Calculated properties

## orthorhombic Mn<sub>2</sub>B<sub>2</sub>Si [Cmmm], (001)-plane biaxial strain: -2.4%
PET-OMat-S (machine-learned potential) results
remark: doubtful: it relaxed to a cell whose proportions differ from the given one's by over 8%
cell volume per atom: 8.7 A^3/atom

## tetragonal Ti<sub>2</sub>VBi [P4/mmm]
LAK results
cell volume per atom: 18.5 A^3/atom

## orthorhombic MoAgCu<sub>2</sub> [Pmm2]
PET-OMAD-S (machine-learned potential) results
cell volume per atom: 13.8 A^3/atom

## monoclinic Be<sub>2</sub>Ge<sub>2</sub>PBi<sub>3</sub> [C2]
DFT-r2SCAN results
cell volume per atom: 25.0 A^3/atom

## GeSi3 [R-3]
GFN1-xTB (tight binding) results
cell volume per atom: 20.8 A^3/atom

## monoclinic CoSi (cobalt monosilicide) [P2<sub>1</sub>/c]
HSE12s results
cell volume per atom: 10.2 A^3/atom

## trigonal Sc<sub>2</sub>C (discandium carbide) [P-3m1], (0001)-plane biaxial strain: +0.5%
PET-OMat-S (machine-learned potential) results
cell volume per atom: 18.2 A^3/atom

## Ge5SSe3Te [R3m], at 1.5 GPa
DFT-HSE06 results
cell volume per atom: 22.7 A^3/atom

## tetragonal HfAsN [P4/nmm]
DFT-PBEsol results
cell volume per atom: 16.1 A^3/atom

## monoclinic In<sub>3</sub>GaAlP<sub>5</sub> [Cm], pressurized to 2 GPa
PET-OMat-S (machine-learned potential) results
cell volume per atom: 23.3 A^3/atom

## rhombohedral La<sub>2</sub>CrCoO<sub>6</sub> [R-3]
DFT-r2SCAN results
cell volume per atom: 11.8 A^3/atom

## TaMoGe₂Si₂ [Amm2, #38]
r2SCAN+SOC results
cell volume per atom: 14.7 A^3/atom

## tetragonal PtAu<sub>4</sub> [I4/m]
MACE-MPA-0 (machine-learned potential) results
cell volume per atom: 17.5 A^3/atom

## rhombohedral Na<sub>2</sub>B<sub>2</sub>ZrO<sub>6</sub> [R-3m]
DFT-r2SCAN results
cell volume per atom: 11.6 A^3/atom

## tetragonal Cd<sub>4</sub>HgS<sub>4</sub>Te [I-4m2]
Stillinger-Weber (force field) results
cell volume per atom: 26.5 A^3/atom

## SrBi2S6 [P-31m]
DFT-r2SCAN results
cell volume per atom: 28.2 A^3/atom